| Crystal | Symmetry | Functional | Remark | ΔH_mix relative to HfZrSi₂O₈ (I-4m2) and HfZrGe₂O₈ (I-4m2) [meV atom⁻¹] |
|---|---|---|---|---|
| ordered Hf₀.₅Zr₀.₅Si₀.₅Ge₀.₅O₄ | I-4m2, no. 119 | r2SCAN meta-GGA | doubtful: it includes the strain energy of another functional's geometry | 8.194 |